Calculated properties

| compound | symmetry | theory | density of states within about 0.2 eV of the Fermi level [states/eV per atom] |
|---|---|---|---|
| ordered Sn0.125Ge0.125Si0.75 | P3m1 | WC | 0.095 |